Simulation summary

TiPt₂NiSi₄ (space group Pm, #6) | GGA-PBE | cell length a 5.514 angstrom | b-axis length 3.507 angstrom | cell parameter along the c axis 6.122 angstrom | theoretical density 8.542 g cm⁻³ | nearest-neighbor distance averaged over all atoms 2.417 angstrom | β (conventional cell) 90.16 degrees
TaV4WC6 (space group P-6) | PET-OMat-S (machine-learned potential) | average volume per atom 9.8 A^3/atom
HfNbSi₂C₄ (space group P3m1, #156), +0.75% uniaxial strain along [0001] | PET-MAD-S 1.6 (machine-learned potential) | average volume per atom 12.8 A^3/atom
YAl₂N₃ (space group Cm, #8) | PET-MAD-S 1.6 (machine-learned potential) | average volume per atom 12.4 A^3/atom
Si3H, sheet, -2% biaxial strain in its plane | HSE | calculated energy gap 1.46 eV
HfTiZr₂O₈ (space group C222, #21) | r²SCAN+rVV10 (remark: doubtful: it includes the strain energy of another functional's geometry) | formation energy -3.71 eV atom⁻¹
CaCdHg6S8 (space group P-42m), at 8 GPa | GGA-PBE | directionally averaged hole effective mass (harmonic mean) 0.198 m0
eitelite Na₂MgC₂O₆, at 7.5 GPa | GGA-PBE | (V − V0)/V0 -8.923 %